At the DFT-HSE06 level, In₂Al₂P₃As [P4̄m2, No. 115] shows a min. optical phonon freq. at Γ (imag. as negative) of 55.75 1/cm.
At the PET-OMAD-S (machine-learned potential) level, Sc₂InAlN₄ [P3m1, No. 156] shows a min. optical phonon freq. at Γ (imag. as negative) of 76.74 1/cm, an isotropic average of the lattice thermal conductivity tensor at 300 K of 34.14 W/(m K), a κph(300 K) perpendicular to the c axis of 41.63 W/(m K), a lattice thermal conductivity parallel to c (300 K) of 19.16 W/(m K) and an average κL at 300 K (isotopically pure) of 34.20 W/(m K).
At the DFT-r2SCAN level, V₅Pd [P4/mmm, No. 123] shows a min. optical phonon freq. at Γ (imag. as negative) of 66.54 1/cm.
According to HSE06+D3(BJ), AlGaSnI₆ [R3, No. 146] (under uniaxial strain of +1% in the [11̄00] direction, other dimensions fixed) has a min. optical phonon freq. at Γ (imag. as negative) of 25.00 1/cm.